Simulation summary

- Si(111) with every top Si atom bearing a single H, etch step (*Si)3SiBr + Br(g) → (*Si)2SiBr2 + *Si• (Br• breaking the Si-Si back bond), 1.15 nm² cell: rev-vdW-DF2//r2SCAN+rVV10 (remark: r2SCAN+rVV10 missed its lab check on barriers; a barrierless path may exist; its electronic state is in doubt; semilocal DFT tends to lower or remove radicals' barriers; the etchant has already bound at the start; the saddle covers only part of the step; the saddle may be that of another motion) energy barrier for the back reaction -0.02 eV
- (101) surface of α-cristobalite SiO2 with a single-silanol density of 4.9 nm⁻², etch step (*O)TiF3 + HF(g) + H2O(g) → *OH + H2O(g) + TiF4(g) (HF breaking the last Ti-O back bond, with H2O as the proton's relay; once the site has reacted with 2 HF; Ti in place of the reacting Si atom; the site also has a dative bond to *OH), 1.63 nm² cell: HSE06-D3(BJ)//r2SCAN+rVV10 with a ωB97M-V cluster correction (remark: r2SCAN+rVV10 missed its lab check on barriers; a higher saddle may lie on the way; the saddle covers only a later part of the step; the saddle covers only part of the step) transition-state energy relative to the adsorbed products 0.71 eV